First-principles data

r2SCAN on r2SCAN+rVV10 geometries predicts that a surface Ge atom (bonded to 3 Ge, and to F of the adsorbate; 0.5 Å below the adsorbate-free surface's top heavy atom; one of 2 alike) beside the adsorbed product of the step WF5* → WF4* + F* (earlier: WF6 dissociates at its bond to F) on clean Ge(100)-p(2×2) surface with asymmetric dimers (coverage 0.78 per nm²) (remark: the product may have lower forms; less sure, as electrons probably drifted into a level that the hole pulls down) has a final-state Bader charge of Ge, including the core-hole charge of 0.43 e.
r2SCAN on r2SCAN+rVV10 geometries gives a Ge atom (bonded to 4 H) of intact adsorbed GeH4 on fluorinated monoclinic HfO2(001), with 7.6 bridging F per nm² (coverage 0.95 per nm²) (remark: one of several forms of this termination; the surface is metastable, as it has a lower form) a ground-state q_Bader(Ge) of 1.31 e, a final-state Bader charge of Ge, including the core-hole charge of 1.36 e and a Bader electrons gained by the adsorbate upon core-hole creation (overestimates the charge transfer) of 0.11.